Calculated properties

crystal & symmetry & case & method & remark & work function φ [eV] \\
\hline
VSnS$_{4}$ & P2$_{1}$/c & (001) surface, 12.4 Å thin film & r2SCAN & doubtful & 5.08 \\